Computed values

SiH$_{2}$Cl$_{2}$ on the hydroxylated MgO(111) surface (bridging OH, 13.1 per nm²) (adsorbed without dissociation, 1.09/nm²) was studied in r²SCAN+rVV10 (remark: at best metastable, as a reacted form is lower in r2SCAN+rVV10; a bond of the surface opens), where its shortest adsorbate–surface Si–O distance equals 1.70 angstrom, its d$_{min}$(H···Cl) for O-H···Cl hydrogen bonds donated by the surface equals 2.20 angstrom, its largest change in silicon-chlorine bond length on adsorption equals 0.349 angstrom and its largest change in silicon-hydrogen bond length on adsorption equals -0.005 angstrom.